formula  symmetry  method  calculated least direct gap by G0W0 with spin-orbit coupling [eV]  calculated excess of the least direct gap over the band gap by G0W0 with spin-orbit coupling [eV]
stannic selenide  P4_2/nmc  G0W0@r²SCAN (with r²SCAN's spin-orbit coupling added)  1.32  0.00